Computed values

zinc-blende ZnSe (F-43m), P substituting for Se (PSe), in the q = -1 charge state
functional: hybrid DFT (HSE06)
separation between the phosphorus atom and each of its 4 nearest zinc atoms: 2.30 angstrom
P–Zn bond-stretching force constant (4 nearest Zn neighbours): 6.9 eV/Å²